Computed values

We ran DFT (PBEsol) on BeCd₅S₄Se₂ (space group Cm, No. 8) and found that its transverse sound velocity v_t of the polycrystalline aggregate is 1.951 km s⁻¹ and its Debye temperature derived from elastic moduli is 227.3 K.

When PbH₄O₂BrCl (space group Cm, No. 8) is calculated with DFT (PBEsol), the transverse sound velocity v_t of the polycrystalline aggregate is 0.845 km s⁻¹ and the Debye temperature derived from elastic moduli is 106.1 K.